Computed values

## an O vacancy near the interface of amorphous HfO2 on amorphous InGaZnO4, 1.4 Å into the amorphous InGaZnO4 from interface 1, at a site bonded to 1 Ga + 2 Zn
TASK results
remark: one site in one model; a metastable level in HSE06; the glass itself may hold the carrier; includes a wider rearrangement of the stack; the carrier is trapped on other atoms nearby; not converged with the cell's size; the same calculation in HSE06 missed its lab check
transition level above valence band of amorphous InGaZnO4 (+1/0): 1.91 eV

## an O vacancy near the interface of amorphous Al2O3 on amorphous InGaZnO4, 0.4 Å into the amorphous Al2O3 from interface 2
HSE results
remark: one site in one model; one charge is only metastable; includes a wider rearrangement of the stack; an unsure charge correction; a lower structure may be missing; this method missed its lab check
transition level above valence band of amorphous InGaZnO4 (+2/+1): 4.07 eV
transition level above valence band of amorphous InGaZnO4 (+2/0): 3.28 eV

## V_O + NH complex near the a-SiO₂/a-InGaZnO₄ interface, 1.3 Å into the a-InGaZnO₄ from interface 1
HISS results
remark: one site in one model; a metastable level in HSE06; includes a wider rearrangement of the stack; the same calculation in HSE06 missed its lab check
transition level above valence band of amorphous InGaZnO4 (+1/0): 1.47 eV